| Formula | Space group | Functional | E<sub>form</sub> [eV per atom] |
|---|---|---|---|
| ZrGeO4 | I41/a | BEEF-vdW | -2.52 |